Simulation summary

formula; space group; system; functional; remark; result
zincblende GeSi; -; Hf_Ge, ordered structure, neutral charge state, off-center Hf, defect concentration 1×10²⁰ cm⁻³; PBEsol (partly with r2SCAN force constants) + T-matrix and Boltzmann transport; "the same calculation in r2SCAN missed its lab check; from a small supercell, whose images affect the defect strongly; the real, disordered material conducts heat much less well"; "⟨τ_ph-def⁻¹⟩ at 0.5 THz 0.094 ns⁻¹; ⟨τ_ph-def⁻¹⟩ at 1 THz 2.1 ns⁻¹; ⟨τ_ph-def⁻¹⟩ at 1.5 THz 48 ns⁻¹; ⟨τ_ph-def⁻¹⟩ at 2 THz 200 ns⁻¹; ⟨τ_ph-def⁻¹⟩ at 3 THz 97 ns⁻¹; ⟨τ_ph-def⁻¹⟩ at 4 THz 83 ns⁻¹"
4H-silicon carbide; P6₃mc, #186; Fᵢ, 4H polytype, -1 charge state, defect concentration 1×10²⁰ cm⁻³, free-carrier scattering neglected; HSE06 (partly with r2SCAN force constants) + T-matrix and Boltzmann transport; "the same calculation in r2SCAN missed its lab check on dopants that give free carriers; the defect's scattering is probably a little low; from a small supercell, whose images affect the defect strongly"; "⟨τ_ph-def⁻¹⟩ at 2 THz 0.13 ns⁻¹; ⟨τ_ph-def⁻¹⟩ at 3 THz 0.64 ns⁻¹; ⟨τ_ph-def⁻¹⟩ at 4 THz 2.0 ns⁻¹; ⟨τ_ph-def⁻¹⟩ at 6 THz 12 ns⁻¹; ⟨τ_ph-def⁻¹⟩ at 8 THz 45 ns⁻¹; ⟨τ_ph-def⁻¹⟩ at 12 THz 63 ns⁻¹"
ZnInGaO₄ (indium gallium zinc oxide); R3m, #160; Ca_Ga, ordered approximant, net defect charge -1 e, 1×10²⁶ defects/m³, e-ph scattering omitted; r2SCAN + T-matrix and Boltzmann transport; "this method missed its lab check on dopants that give free carriers; the defect's scattering is probably a little low; the real, disordered material conducts heat much less well"; "⟨τ_ph-def⁻¹⟩ at 0.5 THz 0.0094 ns⁻¹; ⟨τ_ph-def⁻¹⟩ at 1 THz 0.15 ns⁻¹; ⟨τ_ph-def⁻¹⟩ at 1.5 THz 0.81 ns⁻¹; ⟨τ_ph-def⁻¹⟩ at 2 THz 5.4 ns⁻¹; ⟨τ_ph-def⁻¹⟩ at 3 THz 39 ns⁻¹; ⟨τ_ph-def⁻¹⟩ at 4 THz 35 ns⁻¹"
diamond-cubic Ge; Fd-3m; Ca on Ge's site, charge -2, Ca relaxed off the site, like an interstitial beside a vacancy, no free-carrier scattering, 1e20 defects/cm³; PBEsol (partly with r2SCAN force constants) + T-matrix and Boltzmann transport; "the same calculation in r2SCAN missed its lab check on dopants that give free carriers; from a small supercell, whose images affect the defect strongly; the host's gap nearly or wholly closes in this functional; rough, as an atom is too loosely held to be harmonic; sensitive to a small gap between the defect's levels"; "⟨τ_ph-def⁻¹⟩ at 0.5 THz 0.42 ns⁻¹; ⟨τ_ph-def⁻¹⟩ at 1 THz 74 ns⁻¹; ⟨τ_ph-def⁻¹⟩ at 1.5 THz 130 ns⁻¹; ⟨τ_ph-def⁻¹⟩ at 2 THz 120 ns⁻¹; ⟨τ_ph-def⁻¹⟩ at 3 THz 99 ns⁻¹; ⟨τ_ph-def⁻¹⟩ at 4 THz 82 ns⁻¹"
zincblende boron arsenide; -; P_B, +2 charge state, 1 × 10²⁰ defects per cm³, excluding phonon scattering by free carriers; HSE06 (partly with r2SCAN force constants) + T-matrix and Boltzmann transport; "the same calculation in r2SCAN missed its lab check on dopants that give free carriers; from a small supercell, whose images affect the defect strongly"; "⟨τ_ph-def⁻¹⟩ at 1.5 THz 0.059 ns⁻¹; ⟨τ_ph-def⁻¹⟩ at 2 THz 0.22 ns⁻¹; ⟨τ_ph-def⁻¹⟩ at 3 THz 1.9 ns⁻¹; ⟨τ_ph-def⁻¹⟩ at 4 THz 24 ns⁻¹; ⟨τ_ph-def⁻¹⟩ at 6 THz 40 ns⁻¹; ⟨τ_ph-def⁻¹⟩ at 8 THz 14 ns⁻¹"
wurtzite aluminum nitride; P6₃mc, #186; Ag_Al, -2 charge state, 1 × 10²⁰ defects per cm³, excluding phonon scattering by free carriers; PBEsol (partly with r2SCAN force constants) + T-matrix and Boltzmann transport; "the same calculation in r2SCAN missed its lab check on dopants that give free carriers; the defect's scattering is probably a little low; from a small supercell, whose images affect the defect strongly"; "⟨τ_ph-def⁻¹⟩ at 2 THz 20 ns⁻¹; ⟨τ_ph-def⁻¹⟩ at 3 THz 210 ns⁻¹; ⟨τ_ph-def⁻¹⟩ at 4 THz 40 ns⁻¹; ⟨τ_ph-def⁻¹⟩ at 6 THz 87 ns⁻¹; ⟨τ_ph-def⁻¹⟩ at 8 THz 140 ns⁻¹; ⟨τ_ph-def⁻¹⟩ at 12 THz 150 ns⁻¹"
silicon-I; -; Y_Si, charge state -1, off-center Y, free-carrier scattering neglected, defect concentration 1×10²⁰ cm⁻³; PBEsol (partly with r2SCAN force constants) + T-matrix and Boltzmann transport; "the same calculation in r2SCAN missed its lab check on dopants that give free carriers; from a small supercell, whose images affect the defect strongly; rough, as it relaxed to another structure than r2SCAN's; that move may be an artifact of one k-point; rough, as its distortion may be an artifact of one k-point"; "⟨τ_ph-def⁻¹⟩ at 1 THz 1.6 ns⁻¹; ⟨τ_ph-def⁻¹⟩ at 1.5 THz 280 ns⁻¹; ⟨τ_ph-def⁻¹⟩ at 2 THz 57 ns⁻¹; ⟨τ_ph-def⁻¹⟩ at 3 THz 250 ns⁻¹; ⟨τ_ph-def⁻¹⟩ at 4 THz 180 ns⁻¹; ⟨τ_ph-def⁻¹⟩ at 6 THz 180 ns⁻¹"
wurtzite GaN; P63mc; Si on Ga's site, charge +1, no free-carrier scattering, 1e20 defects/cm³; r2SCAN + T-matrix and Boltzmann transport; "this method missed its lab check on dopants that give free carriers; the defect's scattering is probably a little low"; "⟨τ_ph-def⁻¹⟩ at 1 THz 0.027 ns⁻¹; ⟨τ_ph-def⁻¹⟩ at 1.5 THz 0.14 ns⁻¹; ⟨τ_ph-def⁻¹⟩ at 2 THz 0.44 ns⁻¹; ⟨τ_ph-def⁻¹⟩ at 3 THz 2.3 ns⁻¹; ⟨τ_ph-def⁻¹⟩ at 4 THz 8.4 ns⁻¹; ⟨τ_ph-def⁻¹⟩ at 6 THz 49 ns⁻¹"
beta-gallium oxide; C2/m, #12; Na_Ga, q = -2 defects on Ga(oct) sites at 1E20/cm³, excl. free-carrier scattering; r2SCAN + T-matrix and Boltzmann transport; "this method missed its lab check on dopants that give free carriers; the defect's scattering is probably a little low; the longest shear waves are probably too slow"; ⟨τ_ph-def⁻¹⟩ at 1 THz 0.32 ns⁻¹
bixbyite indium oxide; -; Sb_In, indium site of S₆ point symmetry, charge q = +2, scattering from mobile carriers omitted, [defect] = 1 × 10²⁶ m⁻³; r2SCAN + T-matrix and Boltzmann transport; "this method missed its lab check on dopants that give free carriers; the defect's scattering is probably a little low"; "⟨τ_ph-def⁻¹⟩ at 0.5 THz 0.0060 ns⁻¹; ⟨τ_ph-def⁻¹⟩ at 1 THz 0.096 ns⁻¹; ⟨τ_ph-def⁻¹⟩ at 1.5 THz 0.52 ns⁻¹; ⟨τ_ph-def⁻¹⟩ at 2 THz 1.8 ns⁻¹; ⟨τ_ph-def⁻¹⟩ at 3 THz 17 ns⁻¹; ⟨τ_ph-def⁻¹⟩ at 4 THz 43 ns⁻¹"
zincblende boron phosphide; F-43m, #216; C_P, -1 charge state, 1 × 10²⁰ defects per cm³, excluding phonon scattering by free carriers; PBEsol (partly with r2SCAN force constants) + T-matrix and Boltzmann transport; "the same calculation in r2SCAN missed its lab check on dopants that give free carriers; from a small supercell, whose images affect the defect strongly"; "⟨τ_ph-def⁻¹⟩ at 1.5 THz 0.014 ns⁻¹; ⟨τ_ph-def⁻¹⟩ at 2 THz 0.044 ns⁻¹; ⟨τ_ph-def⁻¹⟩ at 3 THz 0.22 ns⁻¹; ⟨τ_ph-def⁻¹⟩ at 4 THz 0.71 ns⁻¹; ⟨τ_ph-def⁻¹⟩ at 6 THz 5.3 ns⁻¹; ⟨τ_ph-def⁻¹⟩ at 8 THz 26 ns⁻¹"
C (carbon); Fd-3m, #227; Siᵢ, charge q = 0, 2S = 2, n_def = 1×10²⁰ cm⁻³; HSE06 (partly with r2SCAN force constants) + T-matrix and Boltzmann transport; "the same calculation in r2SCAN missed its lab check; leaves out scattering by the defect's spin or reorientation; from a small supercell, whose images affect the defect strongly"; "⟨τ_ph-def⁻¹⟩ at 4 THz 1.0 ns⁻¹; ⟨τ_ph-def⁻¹⟩ at 6 THz 7.2 ns⁻¹; ⟨τ_ph-def⁻¹⟩ at 8 THz 110 ns⁻¹; ⟨τ_ph-def⁻¹⟩ at 12 THz 290 ns⁻¹; ⟨τ_ph-def⁻¹⟩ at 16 THz 230 ns⁻¹; ⟨τ_ph-def⁻¹⟩ at 24 THz 140 ns⁻¹"
corundum (alumina); -; Ce_Al, +1 charge state, 1 × 10²⁰ defects per cm³, excluding phonon scattering by free carriers; r2SCAN + T-matrix and Boltzmann transport; "this method missed its lab check on dopants that give free carriers; the defect's scattering is probably a little low"; "⟨τ_ph-def⁻¹⟩ at 2 THz 4.0 ns⁻¹; ⟨τ_ph-def⁻¹⟩ at 3 THz 260 ns⁻¹; ⟨τ_ph-def⁻¹⟩ at 4 THz 390 ns⁻¹; ⟨τ_ph-def⁻¹⟩ at 6 THz 130 ns⁻¹; ⟨τ_ph-def⁻¹⟩ at 8 THz 150 ns⁻¹; ⟨τ_ph-def⁻¹⟩ at 12 THz 190 ns⁻¹"
β-Si3N4; P63/m; B on N's site, 2c (on the threefold axis) N site, neutral, B relaxed off the site, 1e20 defects/cm³; HSE06 (partly with r2SCAN force constants) + T-matrix and Boltzmann transport; "the same calculation in r2SCAN missed its lab check; this method makes the pure crystal's conductivity far too high"; "⟨τ_ph-def⁻¹⟩ at 2 THz 0.36 ns⁻¹; ⟨τ_ph-def⁻¹⟩ at 3 THz 4.8 ns⁻¹; ⟨τ_ph-def⁻¹⟩ at 4 THz 4.8 ns⁻¹; ⟨τ_ph-def⁻¹⟩ at 6 THz 89 ns⁻¹; ⟨τ_ph-def⁻¹⟩ at 8 THz 97 ns⁻¹; ⟨τ_ph-def⁻¹⟩ at 12 THz 100 ns⁻¹"
MgO; Fm-3m; S on O's site, neutral, 1e20 defects/cm³; r2SCAN + T-matrix and Boltzmann transport; this method missed its lab check; "⟨τ_ph-def⁻¹⟩ at 2 THz 0.13 ns⁻¹; ⟨τ_ph-def⁻¹⟩ at 3 THz 0.83 ns⁻¹; ⟨τ_ph-def⁻¹⟩ at 4 THz 3.6 ns⁻¹; ⟨τ_ph-def⁻¹⟩ at 6 THz 57 ns⁻¹; ⟨τ_ph-def⁻¹⟩ at 8 THz 200 ns⁻¹; ⟨τ_ph-def⁻¹⟩ at 12 THz 190 ns⁻¹"
rutile tin dioxide; P4₂/mnm, #136; F_O, +1 charge state, 1 × 10²⁰ defects per cm³, excluding phonon scattering by free carriers; r2SCAN + T-matrix and Boltzmann transport; "this method missed its lab check on dopants that give free carriers; the defect's scattering is probably a little low"; "⟨τ_ph-def⁻¹⟩ at 1.5 THz 0.20 ns⁻¹; ⟨τ_ph-def⁻¹⟩ at 2 THz 0.82 ns⁻¹; ⟨τ_ph-def⁻¹⟩ at 3 THz 9.6 ns⁻¹; ⟨τ_ph-def⁻¹⟩ at 4 THz 14 ns⁻¹; ⟨τ_ph-def⁻¹⟩ at 6 THz 34 ns⁻¹; ⟨τ_ph-def⁻¹⟩ at 8 THz 45 ns⁻¹"
zincblende gallium arsenide; -; Si_Ga, +1 charge state, 1 × 10²⁰ defects per cm³, excluding phonon scattering by free carriers; PBEsol (partly with r2SCAN force constants) + T-matrix and Boltzmann transport; "the same calculation in r2SCAN missed its lab check on dopants that give free carriers; the defect's scattering is probably a little low"; "⟨τ_ph-def⁻¹⟩ at 0.5 THz 0.0071 ns⁻¹; ⟨τ_ph-def⁻¹⟩ at 1 THz 0.14 ns⁻¹; ⟨τ_ph-def⁻¹⟩ at 1.5 THz 1.5 ns⁻¹; ⟨τ_ph-def⁻¹⟩ at 2 THz 11 ns⁻¹; ⟨τ_ph-def⁻¹⟩ at 3 THz 46 ns⁻¹; ⟨τ_ph-def⁻¹⟩ at 4 THz 3.3 ns⁻¹"
m-zirconia; -; Hᵢ, +1 charge state, 1 × 10²⁰ defects per cm³, excluding phonon scattering by free carriers; r2SCAN + T-matrix and Boltzmann transport; "this method missed its lab check on dopants that give free carriers; the defect's scattering is probably a little low; the host's anharmonic force constants fit less well than usual"; "⟨τ_ph-def⁻¹⟩ at 1.5 THz 0.34 ns⁻¹; ⟨τ_ph-def⁻¹⟩ at 2 THz 0.95 ns⁻¹; ⟨τ_ph-def⁻¹⟩ at 3 THz 6.6 ns⁻¹; ⟨τ_ph-def⁻¹⟩ at 4 THz 24 ns⁻¹; ⟨τ_ph-def⁻¹⟩ at 6 THz 41 ns⁻¹; ⟨τ_ph-def⁻¹⟩ at 8 THz 57 ns⁻¹"
zincblende indium phosphide; F-43m, #216; As_In, +2 charge state, 1 × 10²⁰ defects per cm³, excluding phonon scattering by free carriers; r2SCAN + T-matrix and Boltzmann transport; "this method missed its lab check on dopants that give free carriers; the defect's scattering is probably a little low"; "⟨τ_ph-def⁻¹⟩ at 0.5 THz 0.015 ns⁻¹; ⟨τ_ph-def⁻¹⟩ at 1 THz 0.36 ns⁻¹; ⟨τ_ph-def⁻¹⟩ at 1.5 THz 7.1 ns⁻¹; ⟨τ_ph-def⁻¹⟩ at 2 THz 54 ns⁻¹; ⟨τ_ph-def⁻¹⟩ at 3 THz 85 ns⁻¹"